Computed values

compound	method	result
cubic InP(100) with a tetragonal LaSF(001) overlayer, coincidence cell 2	r²SCAN+rVV10 with HSE06 band edges	valence band lineup (LaSF measured from InP) -1.78 eV; conduction band lineup (LaSF measured from InP) -0.804 eV
tetragonal SnO2(101) with a tetragonal KAlF4(102) overlayer, coincidence cell 2	r²SCAN+rVV10 with HSE06 band edges	valence band lineup (KAlF4 measured from SnO2) -2.34 eV; conduction band lineup (KAlF4 measured from SnO2) 4.51 eV